{"formula": "CrPSeS3", "sg": "C2/m", "xc": "r2SCAN+rVV10 shifted to the HSE06 gap", "refractive index n (λ → ∞)": 2.62, "electronic dielectric constant": 6.88, "real refractive index (589 nm)": 2.87, "long-wavelength refractive-index anisotropy": 0.419, "589 nm birefringence": 0.574, "absorption threshold for vertical transitions at α = 1 μm⁻¹ [eV]": 2.47}
{"formula": "NaIn4I5", "sg": "I4/m", "xc": "r2SCAN+rVV10 shifted to the HSE06 gap", "refractive index n (λ → ∞)": 2.53, "electronic dielectric constant": 6.41, "real refractive index (589 nm)": 2.99, "long-wavelength refractive-index anisotropy": 0.072, "589 nm birefringence": 0.210, "absorption threshold for vertical transitions at α = 1 μm⁻¹ [eV]": 2.12}
{"formula": "Rb2TbErSe4", "sg": "P2/m", "xc": "r2SCAN+rVV10 shifted to the HSE06 gap", "refractive index n (λ → ∞)": 2.27, "electronic dielectric constant": 5.16, "real refractive index (589 nm)": 2.41, "long-wavelength refractive-index anisotropy": 0.106, "589 nm birefringence": 0.147, "absorption threshold for vertical transitions at α = 1 μm⁻¹ [eV]": 3.47}
{"formula": "Pb(SH)2", "sg": "Pm", "xc": "r2SCAN shifted to the HSE06 gap", "refractive index n (λ → ∞)": 2.46, "electronic dielectric constant": 6.06, "real refractive index (589 nm)": 2.84, "long-wavelength refractive-index anisotropy": 0.222, "589 nm birefringence": 0.544, "absorption threshold for vertical transitions at α = 1 μm⁻¹ [eV]": 2.16}
{"formula": "AuInSe2", "sg": "I-42m", "xc": "r2SCAN+rVV10 shifted to the HSE06 gap", "refractive index n (λ → ∞)": 2.67, "electronic dielectric constant": 7.14, "real refractive index (589 nm)": 2.91, "long-wavelength refractive-index anisotropy": 0.049, "589 nm birefringence": 0.032, "absorption threshold for vertical transitions at α = 1 μm⁻¹ [eV]": 2.77}
{"formula": "CrTa2O5N", "sg": "Pc", "xc": "r2SCAN+U shifted to the HSE06 gap", "refractive index n (λ → ∞)": 2.36, "electronic dielectric constant": 5.59, "real refractive index (589 nm)": 2.46, "long-wavelength refractive-index anisotropy": 0.137, "589 nm birefringence": 0.152, "Vd": 19}
{"formula": "Ca2LaSbO6", "sg": "R-3", "xc": "r2SCAN shifted to the HSE06 gap", "refractive index n (λ → ∞)": 1.87, "electronic dielectric constant": 3.50, "real refractive index (589 nm)": 1.90, "long-wavelength refractive-index anisotropy": 0.037, "589 nm birefringence": 0.039, "Vd": 43}
{"formula": "KEr2CuSe4", "sg": "Cmcm", "xc": "r2SCAN shifted to the HSE06 gap", "refractive index n (λ → ∞)": 2.48, "electronic dielectric constant": 6.16, "real refractive index (589 nm)": 2.69, "long-wavelength refractive-index anisotropy": 0.108, "589 nm birefringence": 0.128, "absorption threshold for vertical transitions at α = 1 μm⁻¹ [eV]": 2.24}
{"formula": "HfH2Po", "sg": "R3m", "xc": "r2SCAN shifted to the HSE06 gap", "refractive index n (λ → ∞)": 4.33, "electronic dielectric constant": 18.7, "real refractive index (589 nm)": 3.16, "long-wavelength refractive-index anisotropy": 0.627, "589 nm birefringence": 1.158, "absorption threshold for vertical transitions at α = 1 μm⁻¹ [eV]": 1.13}
{"formula": "RbBiCrI6", "sg": "C2", "xc": "r2SCAN+U+rVV10 shifted to the HSE06 gap", "refractive index n (λ → ∞)": 2.09, "electronic dielectric constant": 4.35, "real refractive index (589 nm)": 2.19, "long-wavelength refractive-index anisotropy": 0.077, "589 nm birefringence": 0.100, "absorption threshold for vertical transitions at α = 1 μm⁻¹ [eV]": 2.57}
{"formula": "La3Cr2CmV2O12", "sg": "Pmm2", "xc": "r2SCAN+U shifted to the HSE06 gap", "refractive index n (λ → ∞)": 2.25, "electronic dielectric constant": 5.06, "real refractive index (589 nm)": 2.33, "long-wavelength refractive-index anisotropy": 0.076, "589 nm birefringence": 0.106, "absorption threshold for vertical transitions at α = 1 μm⁻¹ [eV]": 2.83}
{"formula": "Cs4NpF10", "sg": "I4/m", "xc": "r2SCAN shifted to the HSE06 gap", "refractive index n (λ → ∞)": 1.65, "electronic dielectric constant": 2.71, "real refractive index (589 nm)": 1.42, "long-wavelength refractive-index anisotropy": 0.057, "589 nm birefringence": 0.205, "absorption threshold for vertical transitions at α = 1 μm⁻¹ [eV]": 1.70}
{"formula": "NaYCoWO6", "sg": "P21", "xc": "r2SCAN+U shifted to the HSE06 gap", "refractive index n (λ → ∞)": 2.12, "electronic dielectric constant": 4.48, "real refractive index (589 nm)": 2.18, "long-wavelength refractive-index anisotropy": 0.060, "589 nm birefringence": 0.073, "Vd": 22}
{"formula": "Na2PdIrF8", "sg": "P-1", "xc": "r2SCAN shifted to the HSE06 gap", "refractive index n (λ → ∞)": 1.64, "electronic dielectric constant": 2.68, "real refractive index (589 nm)": 1.70, "long-wavelength refractive-index anisotropy": 0.179, "589 nm birefringence": 0.232, "absorption threshold for vertical transitions at α = 1 μm⁻¹ [eV]": 2.32}
{"formula": "C3H9N3O3", "sg": "P-1", "xc": "r2SCAN+rVV10 shifted to the HSE06 gap", "refractive index n (λ → ∞)": 1.55, "electronic dielectric constant": 2.41, "real refractive index (589 nm)": 1.57, "long-wavelength refractive-index anisotropy": 0.217, "589 nm birefringence": 0.232, "Vd": 49}
{"formula": "CuSnTeO6", "sg": "C2/c", "xc": "r2SCAN shifted to the HSE06 gap", "refractive index n (λ → ∞)": 1.98, "electronic dielectric constant": 3.91, "real refractive index (589 nm)": 2.04, "long-wavelength refractive-index anisotropy": 0.057, "589 nm birefringence": 0.063, "Vd": 21}
{"formula": "Rb3NpO4(OH)2·3H2O", "sg": "C2/c", "xc": "r2SCAN shifted to the HSE06 gap", "refractive index n (λ → ∞)": 1.65, "electronic dielectric constant": 2.74, "real refractive index (589 nm)": 1.68, "long-wavelength refractive-index anisotropy": 0.144, "589 nm birefringence": 0.155, "Vd": 38}
{"formula": "RbPo", "sg": "Pbam", "xc": "r2SCAN+rVV10 shifted to the HSE06 gap", "refractive index n (λ → ∞)": 2.81, "electronic dielectric constant": 7.92, "real refractive index (589 nm)": 2.59, "long-wavelength refractive-index anisotropy": 1.085, "589 nm birefringence": 1.085, "absorption threshold for vertical transitions at α = 1 μm⁻¹ [eV]": 1.65}
{"formula": "Sr2LaF8", "sg": "Immm", "xc": "r2SCAN shifted to the HSE06 gap", "refractive index n (λ → ∞)": 1.76, "electronic dielectric constant": 3.11, "real refractive index (589 nm)": 2.04, "long-wavelength refractive-index anisotropy": 0.509, "589 nm birefringence": 1.070, "absorption threshold for vertical transitions at α = 1 μm⁻¹ [eV]": 2.53}
{"formula": "MgZn6V12O24", "sg": "P1", "xc": "r2SCAN+U shifted to the HSE06 gap", "refractive index n (λ → ∞)": 2.31, "electronic dielectric constant": 5.33, "real refractive index (589 nm)": 1.93, "long-wavelength refractive-index anisotropy": 0.206, "589 nm birefringence": 1.771, "absorption threshold for vertical transitions at α = 1 μm⁻¹ [eV]": 1.70}
{"formula": "NiRhF6", "sg": "Fm-3m", "xc": "r2SCAN+U shifted to the HSE06 gap", "refractive index n (λ → ∞)": 1.70, "electronic dielectric constant": 2.89, "real refractive index (589 nm)": 1.83, "absorption threshold for vertical transitions at α = 1 μm⁻¹ [eV]": 2.10, "calculated offset of the absorption onset above the band gap [eV]": 0.12, "absorption threshold for vertical transitions at α = 10 μm⁻¹ [eV]": 3.50}
{"formula": "Cu2Fe5(PO4)6", "sg": "P-1", "xc": "r2SCAN+U shifted to the HSE06 gap", "refractive index n (λ → ∞)": 1.92, "electronic dielectric constant": 3.68, "real refractive index (589 nm)": 1.92, "long-wavelength refractive-index anisotropy": 0.116, "589 nm birefringence": 0.221, "absorption threshold for vertical transitions at α = 1 μm⁻¹ [eV]": 1.61}
{"formula": "Rb5NdO4", "sg": "Pmmn", "xc": "r2SCAN+rVV10 shifted to the HSE06 gap", "refractive index n (λ → ∞)": 1.72, "electronic dielectric constant": 2.94, "real refractive index (589 nm)": 1.76, "long-wavelength refractive-index anisotropy": 0.025, "589 nm birefringence": 0.029, "Vd": 24}
{"formula": "BaCeS3", "sg": "Pnma", "xc": "r2SCAN+rVV10 shifted to the HSE06 gap", "refractive index n (λ → ∞)": 2.56, "electronic dielectric constant": 6.55, "real refractive index (589 nm)": 3.10, "long-wavelength refractive-index anisotropy": 0.019, "589 nm birefringence": 0.055, "absorption threshold for vertical transitions at α = 1 μm⁻¹ [eV]": 2.25}